Relaxed structures from a DFT study of Al on In's site at the P core of the 30° Shockley partial in InP (F-43m)

They can include metastable forms and reference structures, such as a clean host or a free molecule. Learned potentials proposed many of the starting structures, and made any amorphous part.

The defect in the dipole's cell (AlIn287P288, charge -2), relaxed in r2SCAN:
576
Lattice="22.3452 -20.4671 0.9988 21.172 20.4671 -0.9253 0 0 16.707" pbc="T T T"
P 13.009 9.778 -0.404
In 27.555 7.237 -0.253
P 27.526 9.794 -0.252
In 15.434 10.624 -0.274
In 29.92 10.687 -0.335
P 17.889 6.377 -0.229
P 25.15 6.381 -0.195
In 20.306 7.224 -0.191
P 20.291 9.782 -0.205
In 22.705 10.638 -0.198
P 15.469 13.188 -0.246
P 22.721 13.195 -0.156
In 17.894 14.039 -0.167
In 25.134 14.06 -0.19
In 25.219 3.825 -0.137
P 17.968 16.597 -0.071
P 25.185 16.615 -0.103
In 15.635 0.422 0.049
In 20.395 17.465 -0.046
In 27.995 -2.983 0.231
P 13.204 -0.38 0.222
In 13.437 -2.937 0.296
P 30.532 -7.236 0.39
P 32.976 -3.746 0.368
In 11.12 -6.34 0.486
In 32.951 -6.328 0.483
P 11.053 -3.788 0.484
P 8.735 -7.239 0.63
In 6.429 -2.986 0.748
In 35.417 -2.931 0.852
P 6.645 -0.431 0.894
In 4.252 0.434 0.987
P 42.944 -0.443 1.12
In 40.559 0.426 1.18
P 35.617 -0.398 1.286
P 4.433 2.992 1.25
In 6.881 3.823 1.317
P 6.929 6.389 1.423
In 35.926 3.886 1.522
P 35.971 6.437 1.558
In 9.371 7.189 1.615
P 33.52 3.127 1.69
In 31.148 7.302 1.704
P 31.13 9.846 1.732
In 11.797 10.664 1.664
P 11.868 2.759 1.753
P 14.227 6.336 1.766
P 28.765 6.392 1.828
In 16.648 7.201 1.849
P 16.65 9.768 1.823
In 26.322 10.647 1.844
P 19.183 2.976 1.947
In 14.25 3.759 1.856
In 28.826 3.832 1.887
P 21.528 6.379 1.902
In 23.939 7.231 1.893
P 23.913 9.787 1.886
In 19.07 10.625 1.881
P 19.098 13.187 1.922
P 26.325 13.201 1.889
In 21.517 14.048 1.939
P 31.262 -0.457 1.975
P 26.428 2.971 1.954
In 21.592 3.822 1.963
P 21.584 16.606 2.034
In 24.004 17.48 2.004
P 16.929 -0.429 2.112
P 24.175 -0.442 2.1
In 19.323 0.423 2.092
In 26.574 0.416 2.066
Al 12.054 0.377 2.216
P 19.528 -17.481 2.303
In 21.94 -16.621 2.258
P 22.008 -14.061 2.34
In 24.426 -13.212 2.348
P 19.583 -7.237 2.349
In 21.993 -6.392 2.334
P 21.927 -3.837 2.253
In 17.066 -2.978 2.27
In 24.339 -2.994 2.264
In 33.505 0.66 2.333
In 17.201 -13.188 2.398
P 24.447 -10.651 2.373
P 17.201 -10.634 2.421
In 19.61 -9.791 2.374
In 26.871 -9.813 2.419
P 26.858 -7.252 2.383
In 14.736 -6.377 2.426
P 14.67 -3.828 2.359
P 29.232 -3.844 2.353
In 31.651 -2.955 2.392
In 12.364 -9.771 2.539
In 29.281 -6.403 2.458
P 31.732 -10.695 2.561
P 12.332 -7.219 2.555
P 34.165 -7.224 2.6
In 7.556 -6.39 2.742
In 9.961 -2.905 2.66
In 36.6 -6.403 2.829
P 7.584 -3.848 2.825
P 36.66 -3.843 2.923
In 39.109 -3.012 3.024
In 7.877 0.429 3.009
P 3.024 -0.426 3.071
In 0.626 0.431 3.146
P 39.365 -0.462 3.248
P 10.168 -0.482 3.288
In 36.976 0.37 3.358
P 8.084 2.974 3.424
P 37.098 2.955 3.573
In 10.565 3.673 3.741
P 10.585 6.278 3.72
In 34.771 7.285 3.655
In 32.379 3.991 3.805
P 32.344 6.519 3.795
In 12.992 7.193 3.831
P 13.007 9.774 3.771
In 29.926 10.665 3.839
P 17.89 6.377 3.948
In 27.556 7.24 3.918
P 27.525 9.793 3.923
In 15.43 10.627 3.9
P 15.459 13.194 3.929
P 15.543 2.959 3.966
P 30.036 2.968 3.962
In 17.95 3.82 4.021
In 25.215 3.822 4.035
P 25.152 6.379 3.978
In 20.307 7.224 3.984
P 20.289 9.782 3.971
In 22.704 10.637 3.977
P 22.717 13.194 4.021
In 17.886 14.04 4.012
In 25.129 14.058 3.989
In 30.121 0.388 4.102
P 22.814 2.97 4.058
P 17.952 16.599 4.117
P 25.18 16.614 4.08
In 20.378 17.469 4.13
P 27.733 -0.454 4.191
P 13.317 -0.391 4.192
P 20.567 -0.434 4.177
In 15.721 0.404 4.204
In 22.962 0.416 4.174
P 23.138 -17.475 4.341
In 25.567 -16.624 4.344
In 20.705 -2.986 4.329
In 18.318 -16.629 4.4
P 25.634 -14.06 4.437
In 20.799 -13.21 4.433
P 23.209 -7.244 4.43
In 18.368 -6.388 4.434
P 18.305 -3.836 4.351
P 25.564 -3.849 4.372
In 27.983 -2.998 4.415
In 13.469 -2.947 4.445
P 18.389 -14.065 4.473
In 28.064 -13.22 4.506
P 28.092 -10.652 4.521
P 20.814 -10.65 4.46
In 15.994 -9.787 4.516
In 23.229 -9.802 4.458
P 15.966 -7.238 4.495
In 25.629 -6.406 4.46
P 32.988 -3.734 4.542
P 13.591 -10.638 4.597
In 30.523 -9.808 4.629
P 30.533 -7.231 4.567
In 11.156 -6.411 4.693
In 32.953 -6.32 4.658
P 11.113 -3.875 4.731
P 8.748 -7.259 4.81
In 6.418 -2.971 4.935
In 35.454 -2.974 5.022
P 6.602 -0.416 5.094
In 33.587 0.654 5.13
In 4.216 0.434 5.19
P 42.905 -0.437 5.285
In 40.51 0.426 5.371
P 4.421 2.993 5.439
P 35.829 -0.474 5.487
In 6.868 3.825 5.507
P 6.925 6.389 5.607
In 35.95 3.895 5.674
P 35.976 6.442 5.729
In 9.371 7.179 5.781
In 11.794 10.662 5.837
P 11.829 2.87 5.908
P 33.562 3.104 5.863
P 14.227 6.341 5.94
In 31.14 7.298 5.905
P 31.131 9.836 5.917
In 14.261 3.764 6.02
In 28.814 3.831 6.029
P 28.757 6.389 6.001
In 16.649 7.205 6.023
P 16.648 9.77 5.996
In 26.315 10.628 6.021
P 19.196 2.976 6.12
P 26.419 2.968 6.127
In 21.603 3.823 6.14
P 21.529 6.378 6.077
In 23.94 7.224 6.067
P 23.906 9.779 6.062
In 19.069 10.622 6.057
P 19.095 13.182 6.096
P 26.305 13.178 6.067
In 21.511 14.044 6.114
P 31.464 -0.385 6.18
P 21.568 16.601 6.206
In 23.982 17.477 6.179
P 17.002 -0.439 6.269
P 24.149 -0.447 6.286
In 12.046 0.33 6.345
In 19.38 0.425 6.261
In 26.537 0.414 6.264
In 21.928 -16.619 6.435
P 21.923 -3.838 6.431
In 17.105 -2.989 6.44
In 24.334 -2.997 6.443
P 19.514 -17.479 6.48
P 22.002 -14.058 6.517
In 24.422 -13.207 6.524
P 19.58 -7.236 6.527
In 21.99 -6.393 6.512
P 14.718 -3.848 6.501
P 29.257 -3.82 6.528
In 17.206 -13.186 6.572
P 17.201 -10.633 6.6
P 24.446 -10.645 6.551
In 19.609 -9.79 6.55
In 26.871 -9.805 6.602
P 26.865 -7.241 6.563
In 14.762 -6.398 6.591
In 29.29 -6.385 6.635
In 31.679 -2.91 6.569
P 31.731 -10.703 6.734
In 12.388 -9.852 6.71
P 12.389 -7.32 6.717
P 34.161 -7.226 6.775
In 7.537 -6.437 6.913
In 9.946 -3.114 6.892
In 36.595 -6.408 7.016
P 7.532 -3.898 7.01
P 36.645 -3.849 7.128
In 39.084 -2.995 7.207
P 2.966 -0.429 7.245
In 0.587 0.436 7.308
In 7.658 0.413 7.28
P 39.303 -0.441 7.453
In 36.914 0.456 7.604
P 8.084 2.944 7.605
P 9.929 -0.648 7.716
P 37.093 3.012 7.764
In 34.769 7.255 7.841
In 10.563 3.702 7.944
P 10.576 6.297 7.904
P 13.004 9.777 7.945
In 32.362 3.899 7.955
P 32.353 6.45 7.964
In 12.992 7.197 8.005
In 29.915 10.651 8.018
P 15.554 2.964 8.132
P 29.995 2.996 8.129
P 17.895 6.382 8.122
In 27.553 7.223 8.1
P 20.287 9.781 8.148
P 27.519 9.776 8.101
In 15.431 10.622 8.077
P 15.463 13.186 8.106
In 30.171 0.448 8.211
P 22.818 2.969 8.239
In 17.961 3.825 8.19
In 25.221 3.821 8.216
P 25.147 6.375 8.157
In 20.311 7.225 8.16
In 22.701 10.632 8.154
P 22.705 13.187 8.198
In 17.887 14.037 8.185
In 25.116 14.045 8.166
P 27.776 -0.438 8.343
In 15.826 0.42 8.348
P 17.952 16.595 8.281
P 25.142 16.596 8.255
In 20.375 17.466 8.306
P 13.485 -0.483 8.361
P 20.565 -0.434 8.377
In 22.957 0.415 8.369
P 23.127 -17.472 8.518
In 25.554 -16.614 8.525
P 18.31 -3.838 8.54
P 25.57 -3.839 8.549
In 20.709 -2.986 8.513
In 18.326 -16.613 8.584
P 25.629 -14.054 8.614
In 20.798 -13.202 8.612
P 20.813 -10.642 8.64
In 23.229 -9.796 8.636
P 23.209 -7.238 8.609
In 18.369 -6.391 8.619
In 25.63 -6.398 8.638
In 13.544 -3.027 8.612
In 27.992 -2.984 8.586
P 18.388 -14.052 8.656
In 28.064 -13.228 8.694
P 28.092 -10.659 8.701
In 15.99 -9.795 8.698
P 15.967 -7.242 8.681
P 30.531 -7.236 8.743
P 32.975 -3.744 8.721
P 13.593 -10.667 8.797
In 30.522 -9.814 8.803
In 11.185 -6.567 8.831
In 32.95 -6.327 8.836
P 11.23 -4.061 8.838
P 8.742 -7.28 8.983
In 6.369 -2.989 9.115
In 35.417 -2.929 9.205
P 6.427 -0.439 9.327
In 4.088 0.453 9.382
P 42.911 -0.442 9.461
In 40.533 0.429 9.526
P 35.621 -0.396 9.638
P 4.409 2.998 9.618
In 6.878 3.79 9.701
P 6.927 6.363 9.792
In 35.926 3.887 9.881
P 35.968 6.437 9.927
P 9.992 -0.659 9.975
P 33.52 3.126 10.046
In 9.365 7.186 9.969
In 11.795 10.663 10.015
P 11.896 2.903 10.072
P 14.245 6.374 10.112
In 31.145 7.285 10.059
P 31.133 9.825 10.088
In 14.3 3.81 10.191
In 28.824 3.824 10.243
P 28.761 6.383 10.183
In 16.666 7.222 10.2
In 23.94 7.227 10.246
P 16.654 9.782 10.176
P 23.91 9.782 10.239
In 19.074 10.63 10.235
In 26.319 10.635 10.196
P 26.317 13.187 10.237
P 31.263 -0.456 10.331
P 19.191 2.978 10.298
P 26.425 2.967 10.311
In 21.598 3.824 10.316
P 21.53 6.379 10.254
P 19.091 13.188 10.276
In 21.507 14.044 10.294
In 12.274 0.374 10.426
In 26.569 0.413 10.427
P 21.555 16.6 10.388
In 23.967 17.471 10.36
P 16.982 -0.432 10.478
P 24.168 -0.441 10.469
In 19.364 0.427 10.458
In 21.926 -16.614 10.614
P 21.922 -3.834 10.617
In 17.108 -2.983 10.628
In 24.336 -2.993 10.623
P 19.517 -17.479 10.658
P 22.001 -14.055 10.694
In 24.419 -13.206 10.704
P 24.443 -10.646 10.728
In 19.605 -9.788 10.733
P 26.856 -7.25 10.739
P 19.578 -7.232 10.714
In 21.989 -6.389 10.693
P 14.727 -3.857 10.716
P 29.231 -3.845 10.708
In 31.651 -2.955 10.746
In 33.508 0.659 10.688
In 17.197 -13.184 10.757
P 17.195 -10.628 10.788
In 26.868 -9.812 10.78
In 14.761 -6.406 10.78
In 29.28 -6.404 10.813
In 9.995 -3.11 10.844
P 31.729 -10.698 10.913
In 12.388 -9.853 10.907
P 12.386 -7.321 10.926
P 34.163 -7.224 10.952
In 7.549 -6.414 11.085
In 36.597 -6.403 11.183
P 7.571 -3.87 11.158
P 36.656 -3.842 11.277
In 7.892 0.343 11.334
In 39.105 -3.011 11.38
P 2.904 -0.437 11.444
In 0.539 0.44 11.51
P 39.365 -0.461 11.608
In 36.976 0.37 11.716
P 8.157 2.893 11.77
P 37.095 2.954 11.933
In 34.772 7.287 12.032
In 10.612 3.703 12.118
P 10.59 6.298 12.077
P 13.008 9.784 12.123
In 32.38 3.991 12.163
P 32.344 6.519 12.155
In 13.001 7.206 12.183
In 29.925 10.662 12.187
P 15.546 2.975 12.312
P 30.036 2.968 12.319
P 17.896 6.382 12.3
P 25.15 6.378 12.334
In 20.312 7.225 12.338
In 27.555 7.238 12.273
P 20.291 9.782 12.324
P 27.524 9.79 12.276
In 15.433 10.634 12.255
In 22.705 10.635 12.331
P 15.459 13.199 12.284
In 25.127 14.053 12.337
P 22.809 2.97 12.416
In 17.957 3.824 12.37
In 25.212 3.821 12.391
P 22.715 13.191 12.371
In 17.886 14.042 12.369
P 25.171 16.605 12.416
P 27.734 -0.454 12.548
In 15.736 0.422 12.536
In 22.948 0.416 12.545
In 30.122 0.388 12.458
P 17.948 16.6 12.474
In 20.373 17.468 12.493
P 13.36 -0.439 12.607
P 20.547 -0.43 12.571
P 23.121 -17.47 12.697
In 25.552 -16.612 12.707
P 18.299 -3.826 12.736
P 25.563 -3.847 12.729
In 20.701 -2.982 12.698
In 18.312 -16.626 12.758
P 18.387 -14.063 12.831
P 25.628 -14.052 12.793
In 20.796 -13.207 12.79
P 20.812 -10.647 12.817
In 23.227 -9.8 12.814
P 23.208 -7.242 12.787
In 18.363 -6.38 12.804
In 25.627 -6.403 12.816
In 13.494 -2.99 12.78
In 27.983 -2.998 12.771
In 28.066 -13.232 12.871
P 28.094 -10.662 12.877
In 15.99 -9.775 12.887
P 15.957 -7.222 12.883
P 30.534 -7.236 12.922
P 32.988 -3.736 12.896
P 13.591 -10.636 13
In 30.524 -9.815 12.987
In 11.159 -6.43 12.988
In 32.953 -6.322 13.013
P 11.133 -3.897 12.971
P 8.748 -7.264 13.153
In 6.403 -2.965 13.273
In 35.454 -2.975 13.378
P 6.536 -0.416 13.397
In 4.171 0.436 13.495
In 33.59 0.653 13.487
P 42.889 -0.439 13.674
In 40.499 0.425 13.742
P 35.832 -0.476 13.846
P 4.432 2.988 13.779
In 6.906 3.765 13.852
In 35.95 3.896 14.036
P 6.938 6.346 13.954
P 35.978 6.444 14.099
In 9.375 7.169 14.149
P 9.809 -0.576 14.207
P 33.563 3.104 14.219
In 11.795 10.659 14.195
P 11.89 2.911 14.267
P 14.245 6.376 14.292
In 31.142 7.314 14.26
P 31.129 9.856 14.275
In 14.288 3.81 14.375
In 28.815 3.838 14.384
P 21.527 6.375 14.433
P 28.76 6.397 14.357
In 16.665 7.223 14.377
In 23.938 7.225 14.423
P 16.658 9.785 14.351
P 23.909 9.781 14.417
In 19.078 10.631 14.411
In 26.318 10.636 14.374
P 26.314 13.187 14.414
P 31.467 -0.385 14.534
P 19.18 2.976 14.48
P 26.419 2.972 14.483
In 21.592 3.818 14.497
P 19.104 13.189 14.45
In 21.521 14.049 14.469
In 24.006 17.479 14.528
P 24.148 -0.445 14.646
In 19.305 0.423 14.642
In 26.537 0.417 14.62
P 21.587 16.606 14.559
P 16.897 -0.418 14.678
In 12.063 0.364 14.7
P 19.51 -17.481 14.835
In 21.923 -16.618 14.793
P 21.921 -3.837 14.794
In 17.065 -2.97 14.811
In 24.333 -2.996 14.801
P 22.001 -14.058 14.872
In 17.206 -13.182 14.931
In 24.42 -13.206 14.882
P 24.447 -10.645 14.904
In 19.609 -9.788 14.909
P 19.579 -7.234 14.889
P 26.867 -7.24 14.913
In 21.989 -6.392 14.87
P 14.664 -3.801 14.912
P 29.259 -3.821 14.881
In 31.681 -2.911 14.923
P 17.201 -10.629 14.963
In 26.872 -9.804 14.952
In 14.732 -6.357 14.968
In 29.293 -6.386 14.988
P 31.732 -10.711 15.093
In 12.367 -9.773 15.087
P 12.337 -7.223 15.103
P 34.162 -7.228 15.131
In 9.923 -2.94 15.05
In 7.543 -6.412 15.254
P 7.557 -3.878 15.329
In 36.596 -6.409 15.373
P 36.646 -3.85 15.485
In 7.89 0.382 15.511
In 39.087 -2.997 15.568
P 3.01 -0.429 15.605
In 0.622 0.432 15.676
P 39.304 -0.444 15.826
In 36.916 0.451 15.965
P 8.127 2.929 15.968
P 37.098 3.007 16.119
In 34.762 7.287 16.197
In 10.597 3.682 16.313
In 32.363 3.908 16.309
P 10.59 6.284 16.27
P 32.353 6.461 16.318
In 12.998 7.197 16.366
P 15.528 2.973 16.496
P 29.998 3.001 16.482
In 30.175 0.453 16.562
P 22.815 2.97 16.594
In 17.944 3.817 16.552
P 20.543 -0.434 16.728
P 27.782 -0.437 16.692
In 22.941 0.416 16.72
P 23.139 -17.474 16.866
In 18.329 -16.617 16.941
In 25.569 -16.622 16.868
P 18.288 -3.831 16.897
P 25.576 -3.84 16.901
In 20.692 -2.986 16.868
P 18.393 -14.056 17.008
P 25.635 -14.06 16.964
In 20.802 -13.205 16.968
In 28.07 -13.231 17.027
P 28.094 -10.661 17.045
P 20.819 -10.646 16.992
In 23.233 -9.798 16.99
P 15.951 -7.226 17.041
P 23.215 -7.24 16.961
In 18.357 -6.384 16.973
In 25.634 -6.398 16.989
In 15.984 -9.779 17.054
P 13.579 -10.627 17.155
In 30.523 -9.814 17.157
